Simulation summary

When the point defect P(S) (next to 5 Pb and 1 Sn) in monoclinic SnPb4S5 [C2/m, no. 12] (1-in-15 replacement) is calculated with r2SCAN meta-GGA, the unit-cell parameter a is 13.89 Å, the lattice constant b is 4.192 Å, the unit-cell parameter c is 10.27 Å, the average distance from the dopant site to its 6 nearest neighbors is 2.887 Å and the relative change in volume per atom is -1.124 %.
When the point defect Tl(In) (site 1 of 4) in triclinic ordered In0.5Ga0.5Se0.875Te0.125 [P1, no. 1] (1-in-8 replacement) is calculated with rVV10, the substitutional energy is 0.7 eV.
We ran r2SCAN+D3(BJ) on the point defect H(i)^0 in orthorhombic BaP2O4H4 [Ccce, no. 68] (44 atoms per supercell) and found that its largest host-atom relaxation distance is 1.197 Å.
When V3W [Cmcm] is calculated with r2SCAN meta-GGA, the unit-cell parameter a is 6.063 Å, the lattice constant b is 8.548 Å, the unit-cell parameter c is 4.301 Å, the mass per unit volume is 10.03 g/cc, the mean nearest-neighbour distance is 2.591 Å and the minimum atomic pair distance r_min is 2.588 Å.